Crystal & Space group & Functional & Remark & Result \\
\hline
PrNdCu2O2S2 & P4mm & r²SCAN & 4f levels left out & energy above hull 8 meV/atom; density 6.41 g/cm³ \\
Rb4VF6 & R-3c & r2SCAN+U & - & volume 19.2 Å³/atom \\
Ca2Pt3AuSn4 & P-4m2 & r²SCAN & - & electrons per atom (filled shells, Sn 5p) 3.0; band centre from the Fermi level (filled shells, Sn 5p) -3.43 eV \\
Y6AlTe3Se2 & C2/m & r2SCAN+rVV10 & - & volume 27.0 Å³/atom \\
Zn2Ga10Sn & Fmmm & r²SCAN & - & states at the Fermi level 0.37 per eV per atom \\
TaMoPt6 & Pmm2 & r²SCAN & - & plasma frequency 3.28 eV; rms Fermi velocity 3.51 ×10⁵ m/s; resistivity times mean free path 17.9 ×10⁻¹⁶ Ω m²; lowest plasma frequency 1.90 eV; highest plasma frequency 4.31 eV; resistivity times mean free path along best axis 10.8 ×10⁻¹⁶ Ω m² \\
Cd5(AsO4)3Cl & P6_3/m & r²SCAN & - & mean Bader charge (Cd) 1.41 e; mean Bader charge (As) 2.79 e; mean Bader charge (O) -1.23 e; mean Bader charge (Cl) -0.62 e \\
FrRb2At3 & P-3m1 & r2SCAN+rVV10 & - & mean electron effective mass 0.29 m_e \\
La2CoPd3Ge4 & P4mm & r²SCAN & metallic, and in good metals electrons carry most of the heat & bulk over shear modulus 2.93; longitudinal sound speed 4.58 km/s; transverse sound speed 2.22 km/s; mean sound speed 2.49 km/s; Debye temperature 280 K; minimum lattice thermal conductivity 0.71 W/(m K) \\
PbIrCl6 & P-1 & r2SCAN+rVV10 & - & mean Bader charge (Pb) 1.36 e; mean Bader charge (Ir) 1.23 e; mean Bader charge (Cl) -0.43 e \\
La4Sb3N2 & C2/m & r2SCAN+rVV10 & - & mean interband ε2 from 800 to 2500 nm 7.2 \\
Tl3AmSe3 & P21/m & r2SCAN+rVV10 & - & formation energy -0.93 eV/atom \\
Au5GaSn4 & P1 & r²SCAN & - & volume 21.3 Å³/atom \\
La9AlGe3S21 & R3 & r2SCAN shifted to the HSE06 gap & - & refractive index at long wavelengths 2.50; electronic permittivity 6.27; refractive index at 589 nm 2.65; birefringence at long wavelengths 0.003; birefringence at 589 nm 0.002; Abbe number 13 \\
K2YbMgAs2 & P-4m2 & r2SCAN+rVV10 & - & energy above hull 16 meV/atom; cohesive energy 2.94 eV/atom; density 4.05 g/cm³; formation energy with spin-orbit coupling -0.930 eV/atom \\
Pd12CuGa3 & P4/mmm & r²SCAN & - & colour CIELAB (L*) 82; colour CIELAB (a*) 1; colour CIELAB (b*) 3; colour CIELAB (C*) 3 \\